h-BN [P63/mmc], O on N's site, at the measured lattice, charge 0, spin 1/2, about Cs symmetry, nucleus: B with 2 N at 1.47 Å and 1 O at 1.61 Å, with the most spin; PBEsol on HSE06 geometries; isotropic hyperfine parameter a for ¹¹B: 294 MHz; axial part b of the boron-11 hyperfine tensor (where A∥ = a + 2b): 31.6 MHz; CQ(¹¹B): 2.47 MHz; Voronoi atomic spin population ρ: 0.541 electrons